DFT results

planar-constrained hexagonal h-GaN doped with Hf on 18.8% of cation sites and charge-balanced by 6.25% cation vacancies (fully relaxed, single Ga<sub>36</sub>Hf<sub>9</sub>N<sub>48</sub> SQS) was studied in r2SCAN+rVV10 (remark: not checked against measurements), where its relative energy (wurtzite phase = 0) equals 231.8 meV per formula unit. cubic zinc-blende AlN with 25% of the cations substituted by La (fully relaxed, single Al<sub>36</sub>La<sub>12</sub>N<sub>48</sub> SQS) was studied in HSE06 on r2SCAN+rVV10 geometries (remark: not checked against measurements), where its relative energy (wurtzite phase = 0) equals 107.2 meV per formula unit. Within r2SCAN+rVV10, cubic zinc-blende ZnO with 16.7% of the cations substituted by Mg (fully relaxed, single Zn<sub>40</sub>Mg<sub>8</sub>O<sub>48</sub> SQS) (remark: not checked against measurements) is found to have a relative energy (wurtzite phase = 0) of 22.3 meV per formula unit. layered hexagonal (held flat) AlN with Y on 50% of the cation sites (stress-free, one quasi-random Al24Y24N48 cell) was studied in r2SCAN meta-GGA (remark: not checked against measurements), where its relative energy (wurtzite phase = 0) equals 151.1 meV per formula unit. cubic zinc-blende AlN with 16.7% of the cations substituted by B (fully relaxed, single Al<sub>40</sub>B<sub>8</sub>N<sub>48</sub> SQS) was studied in r2SCAN+rVV10 (remark: not checked against measurements), where its relative energy (wurtzite phase = 0) equals 45.5 meV per formula unit. rock salt AlN with B on 16.7% of the cation sites (stress-free, one quasi-random Al40B8N48 cell) was studied in HSE06 on r2SCAN+rVV10 geometries (remark: the same calculation in r2SCAN+rVV10 missed its lab check), where its relative energy (wurtzite phase = 0) equals 399.0 meV per formula unit. Within DFT-LDA, nonpolar layered hexagonal AlN with its layers held flat and titanium substituting for 4.17% of the cations and carbon for 4.17% of the anions (fully relaxed, single Al<sub>46</sub>Ti<sub>2</sub>C<sub>2</sub>N<sub>46</sub> SQS) (remark: not checked against measurements) is found to have a relative energy (wurtzite phase = 0) of 156.7 meV per formula unit. Within r2SCAN meta-GGA, Er-doped rocksalt AlN with 16.7% of the cation sites substituted (fully relaxed, single Al<sub>40</sub>Er<sub>8</sub>N<sub>48</sub> SQS) (remark: the same calculation in r2SCAN+rVV10 missed its lab check) is found to have a relative energy (wurtzite phase = 0) of 401.0 meV per formula unit. Within r2SCAN+rVV10, cubic zinc-blende ZnO with 25% of the cations substituted by Ca (fully relaxed, single Zn<sub>36</sub>Ca<sub>12</sub>O<sub>48</sub> SQS) (remark: not checked against measurements) is found to have a relative energy (wurtzite phase = 0) of 47.5 meV per formula unit. Within DFT (PBEsol), cubic zinc-blende Al<sub>0.75</sub>Sc<sub>0.25</sub>N with 12.5% of the cations substituted by Y (fully relaxed, single Al<sub>30</sub>Sc<sub>12</sub>Y<sub>6</sub>N<sub>48</sub> SQS) (remark: not checked against measurements) is found to have a relative energy (wurtzite phase = 0) of 116.7 meV per formula unit. (Mg, Hf) co-doped layered hexagonal AlN with 16.7% Mg and 16.7% Hf on the cation sites, layers held flat (fully relaxed, single Al<sub>32</sub>Mg<sub>8</sub>Hf<sub>8</sub>N<sub>48</sub> SQS) was studied in DFT-LDA (remark: not checked against measurements), where its relative energy (wurtzite phase = 0) equals 55.6 meV per formula unit. Within DFT-LDA, zb-Al<sub>0.67</sub>Sc<sub>0.33</sub>N:Ge with Ge on 18.8% of cation sites and compensating cation vacancies on 6.25% (fully relaxed, single Al<sub>20</sub>Sc<sub>16</sub>Ge<sub>9</sub>N<sub>48</sub> SQS) (remark: not checked against measurements) is found to have a relative energy (wurtzite phase = 0) of 100.3 meV per formula unit. rs-Al<sub>0.83</sub>Sc<sub>0.17</sub>N doped with 6.25% O (anion-site basis) and containing 2.08% compensating cation vacancies (cation-site basis) (fully relaxed, single Al<sub>39</sub>Sc<sub>8</sub>N<sub>45</sub>O<sub>3</sub> SQS) was studied in DFT-LDA (remark: the same calculation in r2SCAN+rVV10 missed its lab check), where its relative energy (wurtzite phase = 0) equals 83.9 meV per formula unit. layered hexagonal (held flat) AlN with Ca on 25% of the cation sites and Hf on 25% of the cation sites (stress-free, one quasi-random Al24Ca12Hf12N48 cell) was studied in DFT (PBEsol) (remark: not checked against measurements), where its relative energy (wurtzite phase = 0) equals 68.8 meV per formula unit. Within DFT-LDA, layered hexagonal (held flat) Al0.75Sc0.25N with Zr on 12.5% of the cation sites and compensating vacancies on 4.17% of the cation sites (stress-free, one quasi-random Al28Sc12Zr6N48 cell) (remark: not checked against measurements) is found to have a relative energy (wurtzite phase = 0) of 36.0 meV per formula unit. Mg-substituted ZnO in the layered hexagonal phase, kept flat, with Mg at 8.33% cation-site occupancy (fully relaxed, single Zn<sub>44</sub>Mg<sub>4</sub>O<sub>48</sub> SQS) was studied in HSE06 on r2SCAN+rVV10 geometries (remark: not checked against measurements), where its relative energy (wurtzite phase = 0) equals 116.0 meV per formula unit. Within DFT-LDA, layered hexagonal GaN (layers constrained to be planar) doped with 6.25% Mg on the cation sublattice and charge-compensated by 2.08% vacancies on the N sublattice (fully relaxed, single Ga<sub>45</sub>Mg<sub>3</sub>N<sub>47</sub> SQS) (remark: not checked against measurements) is found to have a relative energy (wurtzite phase = 0) of 416.1 meV per formula unit. Within DFT-LDA, zinc blende GaN with Mg on 25% of the cation sites and Ti on 25% of the cation sites (stress-free, one quasi-random Ga24Mg12Ti12N48 cell) (remark: not checked against measurements) is found to have a relative energy (wurtzite phase = 0) of 48.6 meV per formula unit. Within r2SCAN+rVV10, Lu-doped rocksalt GaN with 33.3% of the cation sites substituted (fully relaxed, single Ga<sub>32</sub>Lu<sub>16</sub>N<sub>48</sub> SQS) (remark: this method missed its lab check) is found to have a relative energy (wurtzite phase = 0) of 411.5 meV per formula unit. Within DFT (PBEsol), ZB GaN containing 8.33% calcium and 4.17% tantalum (cation basis) (fully relaxed, single Ga<sub>42</sub>Ca<sub>4</sub>Ta<sub>2</sub>N<sub>48</sub> SQS) (remark: not checked against measurements) is found to have a relative energy (wurtzite phase = 0) of 61.2 meV per formula unit. rock salt Ga0.75Sc0.25N with Lu on 16.7% of the cation sites (stress-free, one quasi-random Ga28Sc12Lu8N48 cell) was studied in HSE06 on r2SCAN+rVV10 geometries (remark: the same calculation in r2SCAN+rVV10 missed its lab check), where its relative energy (wurtzite phase = 0) equals 332.0 meV per formula unit. Within DFT-LDA, Y-doped rocksalt GaN with 41.7% of the cation sites substituted (fully relaxed, single Ga<sub>28</sub>Y<sub>20</sub>N<sub>48</sub> SQS) (remark: the same calculation in r2SCAN+rVV10 missed its lab check) is found to have a relative energy (wurtzite phase = 0) of 265.3 meV per formula unit. Within DFT-LDA, rock salt AlN with compensating vacancies on 2.08% of the cation sites and compensating vacancies on 2.08% of the N sites (variable-cell relaxation to zero stress, Al<sub>47</sub>N<sub>47</sub> supercell) (remark: the same calculation in r2SCAN+rVV10 missed its lab check) is found to have a relative energy (wurtzite phase = 0) of 141.3 meV per formula unit. Within DFT-LDA, cubic zinc-blende Al<sub>0.83</sub>Sc<sub>0.17</sub>N with 16.7% of the cations substituted by Y (fully relaxed, single Al<sub>32</sub>Sc<sub>8</sub>Y<sub>8</sub>N<sub>48</sub> SQS) (remark: not checked against measurements) is found to have a relative energy (wurtzite phase = 0) of 105.1 meV per formula unit. Within r2SCAN meta-GGA, Lu-substituted GaN in the layered hexagonal phase, kept flat, with Lu at 16.7% cation-site occupancy (fully relaxed, single Ga<sub>40</sub>Lu<sub>8</sub>N<sub>48</sub> SQS) (remark: not checked against measurements) is found to have a relative energy (wurtzite phase = 0) of 360.3 meV per formula unit. (Sr, Ti) co-doped layered hexagonal GaN with 8.33% Sr and 8.33% Ti on the cation sites, layers held flat (fully relaxed, single Ga<sub>40</sub>Sr<sub>4</sub>Ti<sub>4</sub>N<sub>48</sub> SQS) was studied in DFT (PBEsol) (remark: not checked against measurements), where its relative energy (wurtzite phase = 0) equals 364.3 meV per formula unit. ZB AlN containing 25% magnesium and 25% titanium (cation basis) (fully relaxed, single Al<sub>24</sub>Mg<sub>12</sub>Ti<sub>12</sub>N<sub>48</sub> SQS) was studied in HSE06 on r2SCAN+rVV10 geometries (remark: not checked against measurements), where its relative energy (wurtzite phase = 0) equals 88.5 meV per formula unit. Within DFT (PBEsol), layered hexagonal (held flat) ZnO with Cd on 50% of the cation sites (stress-free, one quasi-random Zn24Cd24O48 cell) (remark: not checked against measurements) is found to have a relative energy (wurtzite phase = 0) of 72.9 meV per formula unit. Sc-doped rocksalt GaN with 33.3% of the cation sites substituted (fully relaxed, single Ga<sub>32</sub>Sc<sub>16</sub>N<sub>48</sub> SQS) was studied in r2SCAN+rVV10 (remark: this method missed its lab check), where its relative energy (wurtzite phase = 0) equals 323.9 meV per formula unit. Within r2SCAN+rVV10, Gd-substituted AlN in the layered hexagonal phase, kept flat, with Gd at 8.33% cation-site occupancy (fully relaxed, single Al<sub>44</sub>Gd<sub>4</sub>N<sub>48</sub> SQS) (remark: not checked against measurements) is found to have a relative energy (wurtzite phase = 0) of 234.5 meV per formula unit. Within r2SCAN meta-GGA, rock salt AlN with Li on 4.17% of the cation sites and V on 4.17% of the cation sites (stress-free, one quasi-random Al44Li2V2N48 cell) (remark: the same calculation in r2SCAN+rVV10 missed its lab check) is found to have a relative energy (wurtzite phase = 0) of 287.1 meV per formula unit. Within r2SCAN+rVV10, (Zn, Hf) co-doped layered hexagonal AlN with 16.7% Zn and 16.7% Hf on the cation sites, layers held flat (fully relaxed, single Al<sub>32</sub>Zn<sub>8</sub>Hf<sub>8</sub>N<sub>48</sub> SQS) (remark: not checked against measurements) is found to have a relative energy (wurtzite phase = 0) of 161.1 meV per formula unit.